We ran DFT (LDA) on polar orthorhombic (Pca21) HfO2 with Tm on 6.25% of the cation sites and compensating vacancies on 1.56% of the O sites (σ = 0, one Hf30Tm2O63 SQS supercell, coherent polarization reversal with polar/spacer layer exchange) (remark: not checked against measurements) and found that its end-point energy difference of the switching path (final minus initial) at fixed dopant arrangement is 16.4 meV per formula unit and its c-axis spontaneous polarization, half the polarization change on switching is 51.9 μC/cm2.
When polar orthorhombic (Pca21) HfO2 with Ca on 6.25% of the cation sites and Nb on 12.5% of the cation sites (stress-free, one quasi-random Hf26Nb4Ca2O64 cell, uniform polarization reversal with the polar and spacer layers swapping roles) is calculated with DFT (LDA) (remark: not checked against measurements), the end-point energy difference of the switching path (final minus initial) at fixed dopant arrangement is 4.6 meV per formula unit and the c-axis spontaneous polarization, half the polarization change on switching is 55.9 μC/cm2.
When La-doped, O-deficient Pca2_1 Hf0.5Zr0.5O2 with La on 6.25% of cation sites and O vacancies on 1.56% (charge-compensating) plus 3.12% (uncompensated) of the O sites (σ = 0, one Hf15Zr15La2O61 SQS supercell, coherent polarization reversal with polar/spacer layer exchange) is calculated with DFT (LDA) (remark: not checked against measurements; an electronic state is unsure), the end-point energy difference of the switching path (final minus initial) at fixed dopant arrangement is 47.4 meV per formula unit and the c-axis spontaneous polarization, half the polarization change on switching is 50.7 μC/cm2.
When Pca2₁ HfO2 with Al on 12.5% and W on 6.25% of the cation sites (σ = 0, one Hf26Al4W2O64 SQS supercell, coherent polarization reversal with polar/spacer layer exchange) is calculated with DFT (LDA) (remark: not checked against measurements), the end-point energy difference of the switching path (final minus initial) at fixed dopant arrangement is -17.4 meV per formula unit and the c-axis spontaneous polarization, half the polarization change on switching is 45.1 μC/cm2.
We ran DFT (r2SCAN) on Pca2₁ HfO2 with La on 6.25% and Ta on 6.25% of the cation sites ((001) film, +2% biaxial strain, Hf28La2Ta2O64 SQS cell, homogeneous polarization switching via the tetragonal phase) (remark: not checked against measurements; the tetragonal structure is no minimum here, so the path may pass by others) and found that its end-point energy difference of the switching path (final minus initial) at fixed dopant arrangement is -6.6 meV per formula unit and its c-axis spontaneous polarization, half the polarization change on switching is 39.0 μC/cm2.
When polar orthorhombic (Pca21) HfO2 with Al on 3.12% of the cation sites and H on 1.56% of the anion sites (σ = 0, one Hf31AlO63H SQS supercell, coherent polarization reversal with polar/spacer layer exchange) is calculated with DFT (LDA) (remark: not checked against measurements), the end-point energy difference of the switching path (final minus initial) at fixed dopant arrangement is 17.8 meV per formula unit and the c-axis spontaneous polarization, half the polarization change on switching is 54.5 μC/cm2.
When polar orthorhombic (Pca21) HfO2 with Y on 6.25% of the cation sites and H on 3.12% of the anion sites (stress-free, one quasi-random Hf30Y2O62H2 cell, uniform polarization reversal with the polar and spacer layers swapping roles) is calculated with DFT (r2SCAN) (remark: not checked against measurements), the end-point energy difference of the switching path (final minus initial) at fixed dopant arrangement is 24.2 meV per formula unit and the c-axis spontaneous polarization, half the polarization change on switching is 49.0 μC/cm2.